Q: What does vdW-DF give for a Sn(Sb) center in MgAuSb (space group I-4m2, No. 119) (under -2% of biaxial strain in the (001) plane, 12.5% Sn) (remark: doubtful: it relaxed to a cell whose proportions differ from the given one's by over 8%)?
A: The electronic DOS in a window of about ±0.4 eV centered on the Fermi energy is 0.182 states/eV per atom.

Task: estimate the DFT-r2SCAN result for the (1 1 0) surface plane of SrSc₄Zn₅ (space group P4/mmm, No. 123) (9.6 Å film).
Answer: vacuum work function 3.49 eV

Task: estimate the DFT-HSE06 result for HfTi3CN2 (space group P1).
Answer: calculated bandgap energy 0.00 eV

Task: estimate the DFT-r2SCAN result for a neutral O vacancy (site 2 of 2) in Ca3TaO6 (space group R-3) (40-atom cell, from the pure elements).
Answer: formation energy E_f -1.00 eV

Task: estimate the DFT-r2SCAN result for the (11-20) surface plane of MnFe₂Ni (space group P3m1, No. 156) (7.3 Å film).
Answer: net spin moment 2.63 μB per atom

Q: What does DFT-HSE06 give for the (1 1 0) surface plane of Y₅IrZn₄ (space group P4/mmm, No. 123) (7.4 Å film) (remark: doubtful: it includes the strain energy of another functional's geometry)?
A: The surface formation energy is 1.17 J m-2.

Q: What does rVV10 give for Sb substituting for Se (site 3 of 3) in Hf2SnSSe5 (space group Cm) (1 in 30) (remark: doubtful)?
A: The substitutional energy is 1.00 eV.

Task: estimate the DFT-r2SCAN result for the (10-10) surface plane of Nb₂CuAl₃ (space group P6₃/mmc, No. 194) (8.8 Å film).
Answer: mean nearest-neighbor separation 2.594 Å, film thickness measured between the outermost atomic centers 7.767 Å and shortest nearest-neighbor distance 2.433 Å

Task: estimate the DFT-PBEsol result for AgCu₃ (space group Imma, No. 74).
Answer: electronic DOS in a window of about ±0.2 eV centered on the Fermi energy 0.287 states/eV per atom, Hill-averaged shear modulus GH 47.26 GPa, polycrystalline Young's modulus (Hill) 128.4 GPa, Poisson's ratio νH in the Hill approximation 0.358, longitudinal sound speed in the polycrystalline material 4.686 km s⁻¹ and polycrystalline shear wave velocity 2.202 km s⁻¹

Task: estimate the r2SCAN+rVV10 result for the (1 0 1) surface plane of CoSn₂ (space group I4/mcm, No. 140) (6.1 Å film) (remark: doubtful: it includes the strain energy of another functional's geometry).
Answer: surface formation energy 1.02 J m-2

Task: estimate the DFT-PBEsol result for KAg₃ZrSe₃S (space group R3m, No. 160).
Answer: hole effective mass mh* harmonically averaged over directions 0.687 m₀, largest normal-mode wavenumber at the simulation cell's Brillouin-zone center 402.7 1/cm and alloy formation enthalpy from the P-43m parent compounds KAg₃ZrSe₄ and KAg₃ZrS₄ -7.216 meV/atom

Task: estimate the r2SCAN+D3(BJ)-ATM result for the (10-11) surface plane of Ti₄C (space group R-3m, No. 166) (10.3 Å film) (remark: doubtful: it includes the strain energy of another functional's geometry).
Answer: surface formation energy 2.46 J m-2

Task: estimate the DFT-r2SCAN result for the (10-10) surface plane of Mg₂Ga (space group P-62m, No. 189) (4.7 Å film).
Answer: mean nearest-neighbor separation 2.836 Å, film thickness measured between the outermost atomic centers 3.400 Å and shortest nearest-neighbor distance 2.751 Å

Task: estimate the OFR2 result for In₄Ga₄SeSTe₆ (space group Pm, No. 6).
Answer: electronic DOS in a window of about ±0.4 eV centered on the Fermi energy 0.391 states/eV per atom

Q: What does DFT-r2SCAN give for a neutral Cu(In) center in La₃Rh₂CuIn₃ (space group P31m, No. 157) (27-atom cell)?
A: The avg. 1NN radial relaxation around the defect (+ outward, − inward) is -0.040 Å and the largest displacement magnitude among host-lattice atoms is 0.101 Å.

Q: What does PET-MAD-S 1.6 (machine-learned potential) give for BaMgZnGa2 (space group I-4m2)?
A: The formation energy per atom is -0.38 eV per atom.